Simulation summary

At the r2SCAN+SOC level, In2AlAsSb2 (P3m1) (+0.8% biaxial strain in the (0001) plane) (remark: doubtful) shows a N(E) within ~0.2 eV of EF of 0.025 states/eV per atom. According to PET-OMat-S+D3(BJ) (machine-learned potential), ZrSSe (C2/m) ([010] axis strained uniaxially by -0.75%) has a wavenumber of the lowest-lying optical phonon at the Brillouin zone centre (negative if imaginary) of 68.49 cm⁻¹.